compound; functional; remark; result
rhombohedral NaErS2(0001) covered by cubic Ag(111); r²SCAN+rVV10 with HSE06 band edges; "this method failed a lab check: a barrier's change between two metals on one substrate; 4f levels left out"; "Schottky barrier Φn 2.31 eV; Schottky barrier Φp 0.825 eV"
Re(0001) on top of corundum-type Al2O3(0001); r²SCAN+rVV10 with HSE06 band edges; -; Schottky barrier Φn 5.37 eV
cubic Ar(111) covered by tetragonal TaO2(100); r²SCAN+rVV10 with HSE06 band edges; this method failed a lab check: a barrier's change between two metals on one substrate; "Schottky barrier Φn 3.95 eV; Schottky barrier Φp 6.46 eV"
monoclinic NiPS3(001) covered by orthorhombic BaAg2(011); r²SCAN+rVV10 with HSE06 band edges; this method failed a lab check: a barrier's change between two metals on one substrate; "Schottky barrier Φn 0.975 eV; Schottky barrier Φp 2.02 eV"
NiSi2/CdTe(001) Schottky junction; r²SCAN with HSE06 band edges; "this method failed a lab check: a barrier's change between two contacts on one III–V crystal; this method failed a lab check: a barrier's change between two nitrides or other such compounds on Si or Ge"; "Schottky barrier Φn 0.550 eV; Schottky barrier Φp 0.693 eV"
monoclinic Nb2O5(100) covered by cubic CoSi2(111); r²SCAN+rVV10 with HSE06 band edges; this method failed a lab check: a barrier's change between two metals on one substrate; "Schottky barrier Φn 0.335 eV; Schottky barrier Φp 3.77 eV"
single-layer MoTe2 contacted by RuAl(110); r²SCAN+rVV10 with HSE06 band edges; this method failed a lab check: a barrier's change between two contacts, against spectra; "Schottky barrier Φn 0.659 eV; Schottky barrier Φp 0.717 eV"
Pd(111) on top of Y2SiO5(−111); r²SCAN+rVV10 with HSE06 band edges; -; Schottky barrier Φn 3.71 eV